Calculated properties

Q: What does r2SCAN give for a (10-10)-oriented hexagonal intermetallic Ti3Ru2Sn3 surface (space group P-62m) (slab thickness = 18.8 Å)?
A: The surface energy is 1.7 J/m².